Calculated properties

r²SCAN+D4 run on tetragonal TeO₂ (tellurium dioxide) (space group I4̄2d) finished: shear modulus = 35 GPa, Young's modulus = 87 GPa; vs observed: TeO2 (amorphous): Young's modulus 50.7 GPa (298 K, ultrasonic); TeO2 (tetragonal, P41212): shear modulus 18.99 GPa (298 K, Hill average from single-crystal constants, ultrasonic pulse)
r²SCAN run on ThVB4 (space group Cmmm) finished: shear modulus = 192 GPa, Young's modulus = 442 GPa